Q: What does LAK on r2SCAN geometries give for an In atom (bonded to 5 O; 3.52 Å from the defect) at an O vacancy (charge +2; the missing O was bonded to 2 In and 2 Zn; nearest metals Zn at 2.1 Å, In at 2.4 Å, Zn at 2.5 Å, In at 2.7 Å and In at 3.2 Å) in indium zinc oxide (amorphous, 2 In per 1 Zn) (remark: such values missed their lab check, which had only other elements; a learned potential made the glass)?
A: The quadrupole coupling C_Q of ¹¹⁵In is 200 MHz.

Q: What does LAK on r2SCAN geometries give for an In atom (bonded to 6 O at 2.13 to 2.41 Å) in indium zinc oxide (amorphous, 5 In per 1 Zn) (defect-free, quenched sample 5) (remark: such values missed their lab check, which had only other elements; a learned potential made the glass)?
A: The quadrupole coupling C_Q of ¹¹⁵In is -174 MHz.

Q: What does LAK on r2SCAN geometries give for an In atom (bonded to 6 O; to 5 O without the defect; 3.00 Å from the defect) at an O vacancy (charge +2; the missing O was bonded to 3 In; nearest metals In at 2.3 Å, In at 2.5 Å, In at 2.8 Å, In at 3.0 Å and In at 3.1 Å) in a-InGaZnO (In:Ga:Zn = 4:1:1) (remark: such values missed their lab check, which had only other elements; a learned potential made the glass)?
A: The quadrupole coupling C_Q of ¹¹⁵In is 301 MHz.

Task: estimate the r2SCAN result for an In atom (bonded to 5 O; 3.73 Å from the defect) at an O vacancy (charge +2; the missing O was bonded to 2 In, 1 Ga and 1 Zn; nearest metals In at 2.4 Å, In at 2.5 Å, Ga at 2.6 Å, Zn at 2.9 Å and Zn at 3.0 Å) in a-InGaZnO (In:Ga:Zn = 3:2:1) (remark: such values missed their lab check, which had only other elements; a learned potential made the glass).
Answer: quadrupole coupling C_Q of ¹¹⁵In 210 MHz and field-gradient asymmetry η 0.82

Q: What does HSE06 on r2SCAN geometries give for an In atom (bonded to 6 O; 3.72 Å from the defect) at an O vacancy (charge 0; the missing O was bonded to 2 In and 2 Ga; nearest metals Ga at 1.6 Å, Ga at 1.7 Å, In at 2.6 Å, In at 2.8 Å and Ga at 3.4 Å) in indium gallium oxide (amorphous, 2 In per 1 Ga) (remark: such values missed their lab check, which had only other elements; a learned potential made the glass; includes a lasting rearrangement of the glass)?
A: The quadrupole coupling C_Q of ¹¹⁵In is 196 MHz.